DFT results

## LiAlV₄O₆ (space group P2/m, monoclinic)
r2SCAN+U results
ρ: 4.97 g/cm3

## CaOsN2 (space group R-3m)
r2SCAN+rVV10 results
ρ: 9.36 g/cm3
ΔE vs. competing phases: 157 meV per atom
cohesive energy (E_coh): 5.49 eV per atom
density of states at the Fermi level: 0.29 per eV per atom

## MnZrF6 (space group R-3)
r2SCAN+U results
ρ: 3.29 g/cm3
ΔE vs. competing phases: 4 meV per atom
experiment: density = 3.18 g/cm³ (hexagonal, LiSbF6 type, X-ray density)

## Co4I3Br9 (space group R-3)
r2SCAN+rVV10 results
ρ: 5.33 g/cm3
ΔE vs. competing phases: 77 meV per atom
cohesive energy (E_coh): 2.74 eV per atom

## Ta₃Ni (space group I-4, tetragonal)
GGA-PBE results
ρ: 15.02 g/cm3
ΔE vs. competing phases: 85 meV per atom
cohesive energy (E_coh): 7.39 eV per atom
density of states at the Fermi level: 0.91 per eV per atom

## EuB₂O₃F₂ (space group P31m, trigonal)
r²SCAN results
ρ: 5.46 g/cm3
ΔE vs. competing phases: 34 meV per atom
cohesive energy (E_coh): 6.24 eV per atom

## Li₂BaSrP₂ (space group P-3m1, trigonal)
r²SCAN results
ρ: 3.48 g/cm3
ΔE vs. competing phases: 1 meV per atom
cohesive energy (E_coh): 3.42 eV per atom

## FeZrF₆ (space group P-1, triclinic)
r2SCAN+U results
ρ: 3.48 g/cm3
ΔE vs. competing phases: 20 meV per atom

## K₂TeI₆ (space group P4₂/m, tetragonal)
r2SCAN+rVV10 results
ρ: 3.92 g/cm3
ΔE vs. competing phases: 43 meV per atom
cohesive energy (E_coh): 2.27 eV per atom

## LiAlSi2O6 (space group C222)
r²SCAN results
ρ: 2.38 g/cm3
ΔE vs. competing phases: 9 meV per atom
cohesive energy (E_coh): 6.18 eV per atom
experiment: LiAlSi2O6 (spodumene, C2/c): density = 3.188 g/cm³

## Mn₂NiBe₃ (space group P6₃/mmc, hexagonal)
GGA-PBE results
ρ: 5.61 g/cm3
ΔE vs. competing phases: 21 meV per atom
cohesive energy (E_coh): 4.22 eV per atom
density of states at the Fermi level: 0.16 per eV per atom

## HfTa3VC5 (space group Cm)
r²SCAN results
ρ: 12.50 g/cm3
ΔE vs. competing phases: 49 meV per atom
cohesive energy (E_coh): 8.02 eV per atom
density of states at the Fermi level: 0.36 per eV per atom

## RbK3Mn2F12 (space group P-4m2)
r2SCAN+U results
ρ: 3.24 g/cm3
ΔE vs. competing phases: 6 meV per atom

## MnF₃ (space group P312, trigonal)
r2SCAN+U results
ρ: 3.90 g/cm3
ΔE vs. competing phases: 34 meV per atom
experiment: MnF3 (triclinic, distorted rhombohedral, P-1): density = 3.66 g/cm³ (powder, X-ray diffraction)

## AlSiN₂H (space group Pca2₁, orthorhombic)
GGA-PBE results
ρ: 2.22 g/cm3
ΔE vs. competing phases: 40 meV per atom
cohesive energy (E_coh): 5.04 eV per atom

## BiSbTeSe2 (space group R3m)
r2SCAN+D3 results
ρ: 6.84 g/cm3
ΔE vs. competing phases: -4 meV per atom

## Cs2ClF (space group P4/mmm)
r²SCAN results
ρ: 3.68 g/cm3
ΔE vs. competing phases: 72 meV per atom
cohesive energy (E_coh): 3.37 eV per atom

## CaAl₂O₃(TeO₃) (space group R3, rhombohedral)
r²SCAN results
ρ: 4.97 g/cm3
ΔE vs. competing phases: 108 meV per atom
cohesive energy (E_coh): 5.46 eV per atom

## LiGaS₂ (space group I-42d, tetragonal)
r2SCAN+rVV10 results
ρ: 2.97 g/cm3
ΔE vs. competing phases: -97 meV per atom
cohesive energy (E_coh): 3.89 eV per atom
experiment: LiGaS2 (Pna21): density = 2.94 g/cm³ (calculated X-ray density)

## Al₂TeO₆ (space group P4₂/mnm, tetragonal)
r²SCAN results
ρ: 5.32 g/cm3
ΔE vs. competing phases: -128 meV per atom
cohesive energy (E_coh): 5.32 eV per atom

## Li2LaGaS4 (space group I-42m)
r²SCAN results
ρ: 3.63 g/cm3
cohesive energy (E_coh): 4.36 eV per atom

## Ti₃IrH₃ (space group Pm-3n, cubic)
r²SCAN results
ρ: 8.11 g/cm3
cohesive energy (E_coh): 4.56 eV per atom
density of states at the Fermi level: 0.369 per eV per atom

## RbOsO₂F₂ (space group P4/mmm, tetragonal)
r2SCAN+rVV10 results
ρ: 6.36 g/cm3
ΔE vs. competing phases: -24 meV per atom
cohesive energy (E_coh): 4.82 eV per atom
density of states at the Fermi level: 0.23 per eV per atom

## Ba₃V₂S₈ (space group R-3m, rhombohedral)
GGA-PBE results
ρ: 3.70 g/cm3
cohesive energy (E_coh): 4.61 eV per atom